formula & symmetry & method & remark & B$_0$ [GPa] \\
\hline
InAg$_3$La$_3$ & #2 & GGA-PBEsol & doubtful: it relaxed to a cell whose proportions differ from the given one's by over 8% & 57 \\
LaPd2SbP & P4/nmm & PET-OMat-S (machine-learned potential) & - & 103 \\
TlK$_2$Cl$_3$ & #71 & PET-OMAD-S (machine-learned potential) & - & 19 \\
PdCoZr$_4$ & #124 & GGA-PBEsol & - & 132 \\
Mn2NbGe & Ama2 & PET-OMat-S (machine-learned potential) & - & 118 \\
K6H4ClF & C2/m & SevenNet-0 (machine-learned potential) & - & 17 \\
Pd$_2$Co$_3$Fe & #156 & PET-OMat-S (machine-learned potential) & - & 150 \\
Ag$_3$Ni$_2$Co$_3$ & #65 & GGA-PBEsol & - & 175 \\